When the band of the bend of OH bonded to Si (mixed with the Si-O stretch of OH bonded to Si; motion of the slab's own bonds; 3 modes per cell) at the reacting site after the step O-SiMe3* + AlMe3 → O-AlMe2* + SiMe4 (earlier: SiMe3(NMe2) binds at O-H and loses NMe2 as HNMe2) on Q³ α-cristobalite SiO₂(101) surface (4.9 SiOH nm⁻²) (1.6 nm² cell) is calculated with r2SCAN+rVV10 (remark: such values missed their lab check in r2SCAN+rVV10; the product may have lower forms), the lowest harmonic frequency in the band is 879 cm^-1, the harmonic frequency ω of the band's highest-frequency mode is 905 cm^-1, the band position in the harmonic approximation with the electric vector perpendicular to the surface is 898 cm^-1 and the harmonic vibrational wavenumber for polarisation in the surface plane is 891 cm^-1.